First-principles data

AlN, nearest-neighbor Si_Al–Li_Al pair, charge 0, spin 1/2, about C1 symmetry, nucleus: Al with 4 N at 1.86 to 1.92 Å, 1.88 Å from the atom with the most spin; PBEsol on HSE06 geometries; quadrupole coupling constant CQ(²⁷Al) -4.63 MHz; net unpaired spin inside the atomic Voronoi polyhedron 0.001 electrons